Computed values

Compound & Symmetry & System & Theory & Minimum distance between the two ruthenium atoms [angstrom] \\
\hline
Ti6RuSi11 & P1 & pair arrangement: intermediate & r2SCAN & 2.893 \\